Calculated properties

Q: What does r²SCAN on r²SCAN+rVV10 geometries give for a surface Mo atom (bonded to 2 O and 10 Mo, and to N of the adsorbate; 1.1 Å below the adsorbate-free surface's top heavy atom; one of 2 alike) beside reacted Ta(NMe2)5 (split into C8H24N4Ta (on Mo and O) and C2H6N (on Mo)) on Mo(110), with half a layer of O in threefold hollows (2×1) (coverage 0.89 per nm²) (remark: other products may be lower)?
A: The Mo Bader charge (ground state) is 0.83 e, the net Bader charge of the core-ionized molybdenum atom, core-hole charge included is 0.36 e and the range of initial-state Mo 3d5/2 core-level shifts among like atoms (max − min) is 0.07 eV.